{"compound": "a C dangling bond (backed by three Si, a C adatom over a second-layer C) with P in place of the C near the interface of SiO2 on the polar faces of 4H-SiC", "system": "0.4 Å into the amorphous SiO2 from interface 1, the Si face, (0001), of 4H-SiC against SiO2", "method": "HISS", "remark": "one site in one model; the same calculation in HSE06 missed its lab check", "defect level (+2/+1) above EV of 4H-SiC [eV]": 0.83, "defect level (+1/0) above EV of 4H-SiC [eV]": 1.27}